DFT results

## lead zirconium titanium oxide Pb2ZrTiO8 [P2/c]
r2SCAN+rVV10 results
crystallographic density D_x: 7.66 g/cm3
energy above the convex hull of competing phases: 23 meV atom⁻¹
E_coh: 5.61 eV per atom

## ReTeSe [F-43m]
r2SCAN+rVV10 results
crystallographic density D_x: 9.75 g/cm3
E_coh: 4.71 eV per atom

## BeZnSi2As4 [I-4]
r2SCAN meta-GGA results
crystallographic density D_x: 4.43 g/cm3
energy above the convex hull of competing phases: 10 meV atom⁻¹
E_coh: 3.54 eV per atom

## Cd19Te15Se4 [P3]
r2SCAN+rVV10 results
crystallographic density D_x: 5.62 g/cm3
energy above the convex hull of competing phases: 36 meV atom⁻¹
E_coh: 2.45 eV per atom

## Ca7Zn16SiSb16 [C2/m]
HSEsol results
crystallographic density D_x: 5.61 g/cm3
energy above the convex hull of competing phases: 39 meV atom⁻¹

## CuTa16Mo7O48 [P1]
r2SCAN+U results
crystallographic density D_x: 8.17 g/cm3
energy above the convex hull of competing phases: 152 meV atom⁻¹

## calcium dysprosium ruthenium silicide CaDyRu2Si2 [P4/nmm]
r2SCAN meta-GGA results
crystallographic density D_x: 6.55 g/cm3
energy above the convex hull of competing phases: 14 meV atom⁻¹
density of states at the Fermi level: 0.60 per eV per atom

## Hg(HF)(OH)F [P2_1]
r2SCAN+rVV10 results
crystallographic density D_x: 6.32 g/cm3
energy above the convex hull of competing phases: 33 meV atom⁻¹
E_coh: 3.01 eV per atom

## Mn3Al4Si3 [Im-3m]
r2SCAN meta-GGA results
crystallographic density D_x: 3.96 g/cm3
energy above the convex hull of competing phases: 386 meV atom⁻¹
E_coh: 3.71 eV per atom
density of states at the Fermi level: 0.50 per eV per atom

## copper tungsten oxide Cu2WO4 [I4_1/amd]
r2SCAN+U results
crystallographic density D_x: 6.73 g/cm3

## SiC [P3m1]
r2SCAN meta-GGA results
crystallographic density D_x: 3.16 g/cm3
energy above the convex hull of competing phases: 130 meV atom⁻¹
E_coh: 6.31 eV per atom
expt.: SiC (moissanite (hexagonal), P63mc): density = 3.2 g/cm³; SiC (phase not stated): cohesive energy = 6.34 eV per atom

## indium gallium arsenide In2GaAs3 [Imm2]
r2SCAN meta-GGA results
crystallographic density D_x: 5.48 g/cm3
energy above the convex hull of competing phases: 14 meV atom⁻¹
E_coh: 3.11 eV per atom

## magnesium aluminum tin nitride MgAl3SnN5 [I-4]
r2SCAN meta-GGA results
crystallographic density D_x: 4.18 g/cm3
energy above the convex hull of competing phases: 89 meV atom⁻¹
E_coh: 5.06 eV per atom

## intermetallic Cu2In3 [P-3m1]
r2SCAN meta-GGA results
crystallographic density D_x: 8.13 g/cm3
energy above the convex hull of competing phases: 85 meV atom⁻¹
E_coh: 2.98 eV per atom
density of states at the Fermi level: 0.35 per eV per atom

## Fe5Ni4 [I4/mmm]
r2SCAN meta-GGA results
crystallographic density D_x: 8.37 g/cm3
energy above the convex hull of competing phases: 43 meV atom⁻¹
E_coh: 4.71 eV per atom
density of states at the Fermi level: 0.43 per eV per atom

## Na4TeO5 [P-1]
r2SCAN+rVV10 results
crystallographic density D_x: 4.16 g/cm3
energy above the convex hull of competing phases: -87 meV atom⁻¹
E_coh: 3.87 eV per atom

## CsLi3Ba4Sb3 [P-6m2]
r2SCAN+rVV10 results
crystallographic density D_x: 3.93 g/cm3
energy above the convex hull of competing phases: 39 meV atom⁻¹
E_coh: 2.98 eV per atom
density of states at the Fermi level: 0.33 per eV per atom

## magnesium zinc oxide MgZn7O8 [P3m1]
r2SCAN meta-GGA results
crystallographic density D_x: 5.36 g/cm3
energy above the convex hull of competing phases: 12 meV atom⁻¹
E_coh: 3.96 eV per atom

## KNi2Al2SbSi2O12 [C2]
r2SCAN+U results
crystallographic density D_x: 3.86 g/cm3
energy above the convex hull of competing phases: 7 meV atom⁻¹

## chalcopyrite MgSnSb2
r2SCAN+rVV10 results
crystallographic density D_x: 4.68 g/cm3
energy above the convex hull of competing phases: 22 meV atom⁻¹
E_coh: 2.91 eV per atom

## Sr3AlHO4 [I4/mcm]
r2SCAN+rVV10 results
crystallographic density D_x: 4.70 g/cm3
energy above the convex hull of competing phases: -34 meV atom⁻¹
E_coh: 5.41 eV per atom

## Ni16CuSn3GePTeSe [I4mm]
r2SCAN meta-GGA results
crystallographic density D_x: 8.91 g/cm3
energy above the convex hull of competing phases: 24 meV atom⁻¹
E_coh: 4.39 eV per atom
density of states at the Fermi level: 0.41 per eV per atom

## YIrB2 [Amm2]
r2SCAN meta-GGA results
crystallographic density D_x: 8.41 g/cm3
E_coh: 6.53 eV per atom
density of states at the Fermi level: 0.196 per eV per atom

## intermetallic IrBi2 [Pa-3]
r2SCAN meta-GGA results
crystallographic density D_x: 13.58 g/cm3
energy above the convex hull of competing phases: 113 meV atom⁻¹
E_coh: 3.84 eV per atom
density of states at the Fermi level: 0.92 per eV per atom

## intermetallic LaNi2Pt3 [P6/mmm]
r2SCAN meta-GGA results
crystallographic density D_x: 13.84 g/cm3
energy above the convex hull of competing phases: -15 meV atom⁻¹
E_coh: 5.76 eV per atom

## yttrium iron germanide YFe11Ge [P4/nmm]
r2SCAN meta-GGA results
crystallographic density D_x: 7.33 g/cm3
energy above the convex hull of competing phases: 41 meV atom⁻¹
E_coh: 4.67 eV per atom
density of states at the Fermi level: 0.78 per eV per atom

## C7N2S2F5 [C2/c]
r2SCAN+rVV10 results
crystallographic density D_x: 2.18 g/cm3
energy above the convex hull of competing phases: 347 meV atom⁻¹
E_coh: 5.09 eV per atom

## intermetallic TiNiRh2 [P6_3/mmc]
r2SCAN meta-GGA results
crystallographic density D_x: 9.79 g/cm3
energy above the convex hull of competing phases: 37 meV atom⁻¹
E_coh: 5.63 eV per atom
density of states at the Fermi level: 0.81 per eV per atom

## cadmium titanium telluride Cd2TiTe4 [I-4]
r2SCAN+rVV10 results
crystallographic density D_x: 5.50 g/cm3
energy above the convex hull of competing phases: 154 meV atom⁻¹
E_coh: 3.01 eV per atom

## zinc gallium sulfide Zn2Ga2S5 [P1]
r2SCAN meta-GGA results
crystallographic density D_x: 3.84 g/cm3
E_coh: 3.49 eV per atom

## Ti3Si2N6 [R-3m]
r2SCAN meta-GGA results
crystallographic density D_x: 4.24 g/cm3
energy above the convex hull of competing phases: 91 meV atom⁻¹
E_coh: 6.27 eV per atom
density of states at the Fermi level: 0.23 per eV per atom

## Hf5Ta2C6O2 [R-3m]
r2SCAN meta-GGA results
crystallographic density D_x: 12.43 g/cm3
energy above the convex hull of competing phases: 69 meV atom⁻¹
density of states at the Fermi level: 0.18 per eV per atom